Formula	Case	Theory	Remark	Result
perovskite SrTiO$_3$ supercell of 4 formula units with 2 Sr replaced by Nd and another 1 Sr removed	most stable configuration found, fully relaxed, monoclinic Cm, pseudocubic a ≤ b ≤ c	GGA-PBEsol	not checked against measurements; omits the quantum motion that keeps real SrTiO3 non-polar; includes local shifts around the defects	mean polar displacement of Ti along a 0.000 Å; mean polar displacement of Ti along b 0.038 Å; mean polar displacement of Ti along c 0.038 Å
perovskite BaTiO$_3$:Ga,Nb (1 Ga_Ti + 1 Nb_Ti per 8 f.u.)	most stable configuration found, fully relaxed, monoclinic Cm, pseudocubic a ≤ b ≤ c	LDA	not checked against measurements; includes local shifts around the defects	mean polar displacement of Ti along a 0.047 Å; mean polar displacement of Ti along b 0.047 Å; mean polar displacement of Ti along c 0.083 Å
SrTiO$_3$ in the perovskite structure with 1 La and 1 Sc substituting for Sr and Ti, respectively, per 8 f.u.	one quasi-random cell, stress-free, space group R3, pseudocubic axes a ≤ b ≤ c	GGA-PBEsol	not checked against measurements; omits the quantum motion that keeps real SrTiO3 non-polar; includes local shifts around the defects	mean polar displacement of Ti along a 0.062 Å; mean polar displacement of Ti along b 0.062 Å; mean polar displacement of Ti along c 0.062 Å
perovskite SrTiO3 with 1 Zn for Sr in 4 formula units	stress-free, space group Pm, pseudocubic axes a ≤ b ≤ c	r2SCAN+rVV10	not checked against measurements; omits the quantum motion that keeps real SrTiO3 non-polar; includes local shifts around the defects	mean polar displacement of Ti along a 0.067 Å; mean polar displacement of Ti along b 0.000 Å; mean polar displacement of Ti along c 0.206 Å
Ruddlesden-Popper Sr2TiO4 with 1 La for Sr and 1 Na for Sr in 4 formula units	lowest arrangement found, stress-free, space group Cm, the ideal Ruddlesden-Popper cell's axes a ≤ b	r2SCAN+rVV10	not checked against measurements; includes local shifts around the defects	mean polar displacement of Ti along a 0.000 Å; mean polar displacement of Ti along b 0.009 Å; mean polar displacement of Ti along c 0.049 Å
anatase TiO$_2$ supercell of 8 formula units with 1 Sc substituting for Ti and 1 F for O	lowest arrangement found, stress-free, space group Cmm2, the ideal anatase cell's axes a ≤ b	r2SCAN+rVV10	not checked against measurements; includes local shifts around the defects	mean polar displacement of Ti along a 0.000 Å; mean polar displacement of Ti along b 0.000 Å; mean polar displacement of Ti along c 0.035 Å; ionic polarization from formal charges 4.3 μC/cm²
superlattice of alternating rutile TiO$_2$ and ZrO$_2$ layers in the (101) orientation	Pc phase at zero stress, repeating sequence of 1 and 1 cation layers, referred to the undistorted rutile axes	LDA	not checked against measurements; undoped rutile TiO2 comes out much too soft	mean polar displacement of Ti along a 0.112 Å; mean polar displacement of Ti along b 0.000 Å; mean polar displacement of Ti along c 0.061 Å
Al-substituted rutile TiO$_2$ (8-f.u. supercell, 2 Al_Ti, 1 oxygen vacancy)	coherent (110) epitaxy on MoO$_2$, most stable of the configurations tested, P1, ideal rutile setting with a ≤ b	LDA	not checked against measurements; undoped rutile TiO2 comes out much too soft; includes local shifts around the defects	mean polar displacement of Ti along a 0.002 Å; mean polar displacement of Ti along b 0.003 Å; mean polar displacement of Ti along c 0.023 Å
rutile TiO$_2$ supercell (16 formula units) containing 1 interstitial H plus 1 Al substituting for Ti	stress-free P1 cell, most stable atomic arrangement found, axes from the ideal rutile unit cell (a ≤ b)	GGA-PBEsol	not checked against measurements; the rutile cell can't hold a distortion that may lower it; undoped rutile TiO2 comes out much too soft; includes local shifts around the defects	mean polar displacement of Ti along a 0.036 Å; mean polar displacement of Ti along b 0.003 Å; mean polar displacement of Ti along c 0.006 Å
rutile TiO2 with 2 La for Ti and 1 O vacancy in 12 formula units	lowest arrangement found, stress-free, space group P1, the ideal rutile cell's axes a ≤ b	GGA-PBEsol	not checked against measurements; the rutile cell is probably only metastable; the rutile cell is partly reconstructed; the rutile cell can't hold a distortion that may lower it; an anion lies between two sites, so this means little; undoped rutile TiO2 comes out much too soft; includes local shifts around the defects	mean polar displacement of Ti along a 0.123 Å; mean polar displacement of Ti along b 0.142 Å; mean polar displacement of Ti along c 0.084 Å
anatase TiO$_2$ supercell of 8 formula units with 2 V substituting for Ti and 2 N for O	energetically preferred among sampled configurations, mechanically free, P21 structure, axes a ≤ b of the anatase parent cell	r2SCAN+rVV10	not checked against measurements; includes local shifts around the defects	mean polar displacement of Ti along a 0.022 Å; mean polar displacement of Ti along b 0.022 Å; mean polar displacement of Ti along c 0.000 Å
perovskite BaTiO$_3$:Sc,Ta (1 Sc_Ti + 1 Ta_Ti per 8 f.u.)	most stable configuration found, fully relaxed, monoclinic Cm, pseudocubic a ≤ b ≤ c	LDA	not checked against measurements; includes local shifts around the defects	mean polar displacement of Ti along a 0.055 Å; mean polar displacement of Ti along b 0.055 Å; mean polar displacement of Ti along c 0.123 Å
CaTiO$_3$ in the perovskite structure with 1 La and 1 Al substituting for Ca and Ti, respectively, per 8 f.u.	stress-free P1 structure, one SQS configuration, axes of the pseudocubic cell with a ≤ b ≤ c	LDA	not checked against measurements; includes local shifts around the defects	mean polar displacement of Ti along a 0.003 Å; mean polar displacement of Ti along b 0.003 Å; mean polar displacement of Ti along c 0.006 Å; ionic polarization from formal charges 0.9 μC/cm²
Sr$_3$Ti$_2$O$_7$ (Ruddlesden-Popper)	(001) film clamped to the lattice of SrMoO3, space group Fmm2, the ideal Ruddlesden-Popper cell's axes a ≤ b	r2SCAN+rVV10	not checked against measurements; functionals give different space groups	mean polar displacement of Ti along a 0.063 Å; mean polar displacement of Ti along b 0.063 Å; mean polar displacement of Ti along c 0.000 Å
Ga/W co-substituted anatase TiO$_2$ with 2 Ga and 1 W on the Ti sublattice per 8 f.u.	lowest-energy arrangement identified, unstressed, Cm, a ≤ b in the ideal anatase setting	r2SCAN+rVV10	not checked against measurements; includes local shifts around the defects	mean polar displacement of Ti along a 0.000 Å; mean polar displacement of Ti along b 0.010 Å; mean polar displacement of Ti along c 0.026 Å; ionic polarization from formal charges 2.1 μC/cm²
perovskite SrTiO3 with 1 Mg for Ti and 2 Ta for Ti in 8 formula units	lowest arrangement found, stress-free, space group P4, pseudocubic axes a ≤ b ≤ c	LDA	not checked against measurements; omits the quantum motion that keeps real SrTiO3 non-polar; includes local shifts around the defects	mean polar displacement of Ti along a 0.000 Å; mean polar displacement of Ti along b 0.000 Å; mean polar displacement of Ti along c 0.041 Å